Calculated properties

orthorhombic Si$_2$GeSn (space group Pmma)
functional: revPBE
computed E$_g$: 0.00 eV

Ni2CuAl3 (space group P4mm), +2.4% uniaxial strain along [001], other dimensions held
functional: MACE-MPA-0 (machine-learned potential)
elastic strain energy: 4.598 meV per atom
uniaxial stress (+ tensile, − compressive): 4.648 GPa